amorphous In-Ga-Zn oxide (In:Ga:Zn = 2:3:1), O atom (bonded to 1 In and 2 Ga; 3.27 Å from the defect) at an O vacancy with one H 2.6 Å away (charge -1; as H on metal; the missing O was bonded to 3 In; the metals nearest to the vacant site are In at 1.5 Å, In at 2.0 Å, In at 2.3 Å, Ga at 3.1 Å and Zn at 3.2 Å) by r2SCAN meta-GGA (remark: not checked against measurements; a learned potential made the glass; metals trap two of the electrons, and in HSE06 such forms are almost never as stable as charge +1; without the cell's charged background, about 0.2 eV higher per unit of positive charge; with the core hole its sign may differ) => O 1s XPS binding energy shift (initial-state approximation) referenced to the mean of all O sites in the defect-free film 0.24 eV, initial-state O 1s core-level binding energy shift relative to the same atom in the defect-free structure 0.07 eV
amorphous In-Ga-Zn oxide (In:Ga:Zn = 1:4:1), O atom (bonded to 2 In and 2 Ga; 2.97 Å from the defect) at an O vacancy (charge +2; the missing O was bonded to 1 In, 2 Ga and 1 Zn; nearest metals In at 2.4 Å, Ga at 2.5 Å, Zn at 2.7 Å, Ga at 2.8 Å and Zn at 3.2 Å) by r2SCAN meta-GGA (remark: not checked against measurements; a learned potential made the glass; includes a lasting rearrangement of the glass; without the cell's charged background, about 0.2 eV higher per unit of positive charge; with the core hole its sign may differ) => O 1s XPS binding energy shift (initial-state approximation) referenced to the mean of all O sites in the defect-free film 0.00 eV, initial-state O 1s core-level binding energy shift relative to the same atom in the defect-free structure 0.16 eV
amorphous indium-gallium oxide (2:1 In:Ga), O atom (bonded to 1 In and 2 Ga; 2.92 Å from the defect) at interstitial H (charge -1; as H on metal; nearest metals In at 1.8 Å, Ga at 2.5 Å, Ga at 2.8 Å, Ga at 2.9 Å and Ga at 3.0 Å) by r2SCAN meta-GGA (remark: not checked against measurements; a learned potential made the glass; usually not the lowest form at this charge; includes a lasting rearrangement of the glass; without the cell's charged background, about 0.2 eV higher per unit of positive charge; with the core hole its sign may differ) => O 1s XPS binding energy shift (initial-state approximation) referenced to the mean of all O sites in the defect-free film 0.11 eV, initial-state O 1s core-level binding energy shift relative to the same atom in the defect-free structure -0.15 eV
amorphous indium-zinc oxide (5:1 In:Zn), O atom (bonded to 3 In and 1 Zn; 3.02 Å from the defect) at an O vacancy (charge +2; the missing O was bonded to 3 In; nearest metals In at 2.3 Å, In at 2.5 Å, In at 3.2 Å, In at 3.6 Å and In at 3.7 Å) by r2SCAN meta-GGA (remark: not checked against measurements; a learned potential made the glass; includes a lasting rearrangement of the glass; without the cell's charged background, about 0.2 eV higher per unit of positive charge; with the core hole its sign may differ) => O 1s XPS binding energy shift (initial-state approximation) referenced to the mean of all O sites in the defect-free film 0.33 eV, initial-state O 1s core-level binding energy shift relative to the same atom in the defect-free structure 0.21 eV
amorphous gallium-zinc oxide (2:1 Ga:Zn), O atom (bonded to 3 Ga; 3.15 Å from the defect) at interstitial H (charge -1; as H on metal; nearest metals Ga at 1.5 Å, Zn at 2.2 Å, Ga at 2.7 Å, Ga at 3.2 Å and Zn at 3.7 Å) by r2SCAN meta-GGA (remark: not checked against measurements; a learned potential made the glass; usually not the lowest form at this charge; without the cell's charged background, about 0.2 eV higher per unit of positive charge; with the core hole its sign may differ) => O 1s XPS binding energy shift (initial-state approximation) referenced to the mean of all O sites in the defect-free film 0.75 eV, initial-state O 1s core-level binding energy shift relative to the same atom in the defect-free structure -0.07 eV
amorphous indium-gallium oxide (1:5 In:Ga), O atom (bonded to 3 Ga; 2.53 Å from the defect) at an O vacancy holding two H (charge 0; as two H on metals; the missing O was bonded to 3 Ga; nearest metals Ga at 1.9 Å, Ga at 1.9 Å, Ga at 2.1 Å, Ga at 3.1 Å and Ga at 3.6 Å) by r2SCAN meta-GGA (remark: not checked against measurements; a learned potential made the glass; with the core hole its sign may differ) => O 1s XPS binding energy shift (initial-state approximation) referenced to the mean of all O sites in the defect-free film 0.16 eV, initial-state O 1s core-level binding energy shift relative to the same atom in the defect-free structure -0.06 eV
a-InGaZnO (In:Ga:Zn = 1:2:1), O atom (bonded to 2 In and 1 Ga; 3.31 Å from the defect) at interstitial H (charge +1; as a hydroxyl; nearest metals In at 2.6 Å, Zn at 2.7 Å, In at 2.8 Å, Zn at 2.9 Å and In at 3.0 Å) by r2SCAN meta-GGA (remark: not checked against measurements; a learned potential made the glass; without the cell's charged background, about 0.2 eV higher per unit of positive charge; with the core hole its sign may differ) => O 1s XPS binding energy shift (initial-state approximation) referenced to the mean of all O sites in the defect-free film 0.00 eV, initial-state O 1s core-level binding energy shift relative to the same atom in the defect-free structure 0.04 eV
amorphous In-Ga-Zn oxide (In:Ga:Zn = 2:1:1), O atom (bonded to 1 In, 1 Ga and 1 Zn; 3.73 Å from the defect) at an O vacancy (charge +2; the missing O was bonded to 1 In, 2 Ga and 1 Zn; nearest metals Ga at 2.1 Å, Ga at 2.3 Å, In at 2.7 Å, Ga at 3.0 Å and Zn at 3.0 Å) by r2SCAN meta-GGA (remark: not checked against measurements; a learned potential made the glass; includes a lasting rearrangement of the glass; without the cell's charged background, about 0.2 eV higher per unit of positive charge; with the core hole its sign may differ) => O 1s XPS binding energy shift (initial-state approximation) referenced to the mean of all O sites in the defect-free film -0.26 eV, initial-state O 1s core-level binding energy shift relative to the same atom in the defect-free structure -0.10 eV
amorphous InGaZnO<sub>4</sub> cooled from the melt at 3 K/ps, O atom (bonded to 3 In and 1 Ga; 2.95 Å from the defect) at an O vacancy holding one H (charge -1; as H on metal; the missing O was bonded to 3 Ga; nearest metals Ga at 1.7 Å, Ga at 2.0 Å, Ga at 2.2 Å, Ga at 3.0 Å and Zn at 3.3 Å) by r2SCAN meta-GGA (remark: not checked against measurements; a learned potential made the glass; metals trap two of the electrons, and in HSE06 such forms are almost never as stable as charge +1; without the cell's charged background, about 0.2 eV higher per unit of positive charge; with the core hole its sign may differ) => O 1s XPS binding energy shift (initial-state approximation) referenced to the mean of all O sites in the defect-free film 0.65 eV, initial-state O 1s core-level binding energy shift relative to the same atom in the defect-free structure -0.22 eV
amorphous indium-zinc oxide (1:3 In:Zn), O atom (bonded to 4 Zn; 2.90 Å from the defect) at an O vacancy holding one H (charge +1; as H on metal; the missing O was bonded to 1 In and 3 Zn; nearest metals Zn at 1.7 Å, Zn at 2.2 Å, In at 2.2 Å, Zn at 2.5 Å and Zn at 3.2 Å) by r2SCAN meta-GGA (remark: not checked against measurements; a learned potential made the glass; without the cell's charged background, about 0.2 eV higher per unit of positive charge; with the core hole its sign may differ) => O 1s XPS binding energy shift (initial-state approximation) referenced to the mean of all O sites in the defect-free film 0.04 eV, initial-state O 1s core-level binding energy shift relative to the same atom in the defect-free structure 0.29 eV
amorphous In-Ga-Zn oxide (In:Ga:Zn = 2:1:3), O atom (bonded to 1 In, 1 Ga and 2 Zn; 2.64 Å from the defect) at an O vacancy with two H 3.6 and 3.9 Å away (charge +2; as one H on metal and a hydroxyl; the missing O was bonded to 1 In and 3 Zn; the metals nearest to the vacant site are Zn at 1.7 Å, Zn at 2.2 Å, Zn at 2.2 Å, In at 2.5 Å and Zn at 3.0 Å) by r2SCAN meta-GGA (remark: not checked against measurements; a learned potential made the glass; without the cell's charged background, about 0.2 eV higher per unit of positive charge; with the core hole its sign may differ) => O 1s XPS binding energy shift (initial-state approximation) referenced to the mean of all O sites in the defect-free film 0.71 eV, initial-state O 1s core-level binding energy shift relative to the same atom in the defect-free structure 0.39 eV
amorphous gallium-zinc oxide (1:1 Ga:Zn), O atom (bonded to 2 Ga and 1 Zn; 3.38 Å from the defect) at an O vacancy (charge +2; the missing O was bonded to 2 Ga and 1 Zn; nearest metals Zn at 1.8 Å, Ga at 2.0 Å, Ga at 2.4 Å, Ga at 3.0 Å and Zn at 3.2 Å) by r2SCAN meta-GGA (remark: not checked against measurements; a learned potential made the glass; without the cell's charged background, about 0.2 eV higher per unit of positive charge; with the core hole its sign may differ) => O 1s XPS binding energy shift (initial-state approximation) referenced to the mean of all O sites in the defect-free film 0.27 eV, initial-state O 1s core-level binding energy shift relative to the same atom in the defect-free structure 0.00 eV
amorphous gallium-zinc oxide (5:1 Ga:Zn), O atom (bonded to 3 Ga; to 2 Ga without the defect; 3.01 Å from the defect) at an O vacancy (charge 0; the missing O was bonded to 3 Ga; nearest metals Ga at 1.3 Å, Ga at 1.4 Å, Ga at 3.0 Å, Ga at 3.2 Å and Ga at 3.5 Å) by r2SCAN meta-GGA (remark: not checked against measurements; a learned potential made the glass; includes a lasting rearrangement of the glass; with the core hole its sign may differ) => O 1s XPS binding energy shift (initial-state approximation) referenced to the mean of all O sites in the defect-free film -0.49 eV, initial-state O 1s core-level binding energy shift relative to the same atom in the defect-free structure -0.07 eV
amorphous In-Zn oxide (In:Zn = 2:1), O atom (bonded to 4 In; 2.97 Å from the defect) at interstitial H (charge -1; as H on metal; nearest metals In at 1.8 Å, In at 1.9 Å, Zn at 2.6 Å, In at 3.2 Å and Zn at 3.5 Å) by r2SCAN meta-GGA (remark: not checked against measurements; a learned potential made the glass; usually not the lowest form at this charge; without the cell's charged background, about 0.2 eV higher per unit of positive charge; with the core hole its sign may differ) => O 1s XPS binding energy shift (initial-state approximation) referenced to the mean of all O sites in the defect-free film -0.11 eV, initial-state O 1s core-level binding energy shift relative to the same atom in the defect-free structure -0.06 eV
a-InGaZnO (In:Ga:Zn = 3:1:1), O atom (bonded to 4 In; 2.59 Å from the defect) at an O vacancy holding two H (charge 0; as two H on metals; the missing O was bonded to 3 In and 1 Zn; nearest metals In at 2.1 Å, In at 2.1 Å, Zn at 2.3 Å, In at 2.5 Å and Zn at 2.9 Å) by r2SCAN meta-GGA (remark: not checked against measurements; a learned potential made the glass; with the core hole its sign may differ) => O 1s XPS binding energy shift (initial-state approximation) referenced to the mean of all O sites in the defect-free film 0.60 eV, initial-state O 1s core-level binding energy shift relative to the same atom in the defect-free structure 0.31 eV
a-InGaZnO (In:Ga:Zn = 10:1:1), O atom (bonded to 4 In; 3.13 Å from the defect) at interstitial H (charge -1; as H on metal; nearest metals In at 1.8 Å, In at 2.8 Å, Zn at 2.9 Å, Ga at 3.2 Å and In at 3.2 Å) by r2SCAN meta-GGA (remark: not checked against measurements; a learned potential made the glass; usually not the lowest form at this charge; includes a lasting rearrangement of the glass; without the cell's charged background, about 0.2 eV higher per unit of positive charge; with the core hole its sign may differ) => O 1s XPS binding energy shift (initial-state approximation) referenced to the mean of all O sites in the defect-free film -0.15 eV, initial-state O 1s core-level binding energy shift relative to the same atom in the defect-free structure 0.06 eV
a-Ga<sub>2</sub>O<sub>3</sub>, O atom (bonded to 3 Ga; 3.80 Å from the defect) at an O vacancy (charge +2; the missing O was bonded to 3 Ga; nearest metals Ga at 2.0 Å, Ga at 2.2 Å, Ga at 2.6 Å, Ga at 3.1 Å and Ga at 3.4 Å) by r2SCAN meta-GGA (remark: not checked against measurements; a learned potential made the glass; without the cell's charged background, about 0.2 eV higher per unit of positive charge; with the core hole its sign may differ) => O 1s XPS binding energy shift (initial-state approximation) referenced to the mean of all O sites in the defect-free film 0.10 eV, initial-state O 1s core-level binding energy shift relative to the same atom in the defect-free structure -0.04 eV
amorphous indium-zinc oxide (1:2 In:Zn), O atom (bonded to 2 In and 3 Zn; 3.58 Å from the defect) at interstitial H (charge +1; as a hydroxyl; nearest metals Zn at 2.5 Å, Zn at 2.5 Å, Zn at 2.7 Å, Zn at 2.7 Å and In at 2.8 Å) by r2SCAN meta-GGA (remark: not checked against measurements; a learned potential made the glass; without the cell's charged background, about 0.2 eV higher per unit of positive charge; with the core hole its sign may differ) => O 1s XPS binding energy shift (initial-state approximation) referenced to the mean of all O sites in the defect-free film -0.53 eV, initial-state O 1s core-level binding energy shift relative to the same atom in the defect-free structure -0.07 eV
amorphous indium-gallium oxide (1:2 In:Ga), O atom (neighbours Ga at 1.90 Å (which has 5 O), Ga at 1.91 Å (5 O), In at 2.15 Å (5 O)), melt-quench model no. 5, without defects by r2SCAN meta-GGA (remark: not checked against measurements; a learned potential made the glass) => O 1s XPS binding energy shift (initial-state approximation) referenced to the mean of all O sites in the defect-free film -0.68 eV
a-In<sub>2</sub>O<sub>3</sub>, O atom (bonded to 3 In; 3.83 Å from the defect) at an O vacancy (charge +2; the missing O was bonded to 4 In; nearest metals In at 2.2 Å, In at 2.6 Å, In at 2.7 Å, In at 2.8 Å and In at 3.6 Å) by r2SCAN meta-GGA (remark: not checked against measurements; a learned potential made the glass; includes a lasting rearrangement of the glass; without the cell's charged background, about 0.2 eV higher per unit of positive charge; with the core hole its sign may differ) => O 1s XPS binding energy shift (initial-state approximation) referenced to the mean of all O sites in the defect-free film 0.04 eV, initial-state O 1s core-level binding energy shift relative to the same atom in the defect-free structure -0.18 eV
amorphous gallium-zinc oxide (1:2 Ga:Zn), O atom (bonded to 4 Zn; 3.78 Å from the defect) at interstitial H (charge +1; as a hydroxyl; nearest metals Zn at 2.2 Å, Ga at 2.5 Å, Zn at 2.5 Å, Zn at 2.9 Å and Ga at 3.0 Å) by r2SCAN meta-GGA (remark: not checked against measurements; a learned potential made the glass; without the cell's charged background, about 0.2 eV higher per unit of positive charge; with the core hole its sign may differ) => O 1s XPS binding energy shift (initial-state approximation) referenced to the mean of all O sites in the defect-free film -0.31 eV, initial-state O 1s core-level binding energy shift relative to the same atom in the defect-free structure 0.03 eV
amorphous indium-gallium oxide (3:1 In:Ga), O atom (neighbours In at 2.17 Å (which has 5 O), In at 2.19 Å (5 O), In at 2.26 Å (4 O), In at 2.32 Å (5 O); 2.41 Å from the defect) at an O vacancy (charge 0; the missing O was bonded to 3 In; nearest metals In at 1.6 Å, In at 1.8 Å, In at 2.3 Å, Ga at 3.6 Å and In at 3.8 Å) by r2SCAN meta-GGA (remark: not checked against measurements; a learned potential made the glass; with the core hole its sign may differ) => O 1s XPS binding energy shift (initial-state approximation) referenced to the mean of all O sites in the defect-free film 0.68 eV, initial-state O 1s core-level binding energy shift relative to the same atom in the defect-free structure 0.45 eV
amorphous In-Ga-Zn oxide (In:Ga:Zn = 1:3:6), O atom (bonded to 2 Ga and 2 Zn; 3.07 Å from the defect) at an O vacancy (charge 0; the missing O was bonded to 2 Ga and 2 Zn; nearest metals Ga at 1.5 Å, Zn at 1.6 Å, Zn at 2.3 Å, Ga at 2.7 Å and Ga at 3.5 Å) by r2SCAN meta-GGA (remark: not checked against measurements; a learned potential made the glass; with the core hole its sign may differ) => O 1s XPS binding energy shift (initial-state approximation) referenced to the mean of all O sites in the defect-free film 0.86 eV, initial-state O 1s core-level binding energy shift relative to the same atom in the defect-free structure -0.19 eV
amorphous In-Zn oxide (In:Zn = 1:5), O atom (bonded to 4 Zn; 2.91 Å from the defect) at an O vacancy holding one H (charge -1; as H on metal; the missing O was bonded to 1 In and 3 Zn; nearest metals Zn at 1.6 Å, Zn at 1.9 Å, In at 2.1 Å, Zn at 2.5 Å and Zn at 3.1 Å) by r2SCAN meta-GGA (remark: not checked against measurements; a learned potential made the glass; it may ionize in a larger cell; metals trap two of the electrons, and in HSE06 such forms are almost never as stable as charge +1; without the cell's charged background, about 0.2 eV higher per unit of positive charge; with the core hole its sign may differ) => O 1s XPS binding energy shift (initial-state approximation) referenced to the mean of all O sites in the defect-free film -0.32 eV, initial-state O 1s core-level binding energy shift relative to the same atom in the defect-free structure -0.06 eV
amorphous In-Ga-Zn oxide (In:Ga:Zn = 5:1:6), O atom (bonded to 3 In; 3.11 Å from the defect) at an O vacancy holding two H (charge +2; as one H on metal and a hydroxyl; the missing O was bonded to 2 In and 1 Ga; nearest metals Ga at 1.8 Å, In at 2.3 Å, In at 2.4 Å, Zn at 3.4 Å and Zn at 3.7 Å) by r2SCAN meta-GGA (remark: not checked against measurements; a learned potential made the glass; without the cell's charged background, about 0.2 eV higher per unit of positive charge; with the core hole its sign may differ) => O 1s XPS binding energy shift (initial-state approximation) referenced to the mean of all O sites in the defect-free film -0.08 eV, initial-state O 1s core-level binding energy shift relative to the same atom in the defect-free structure 0.03 eV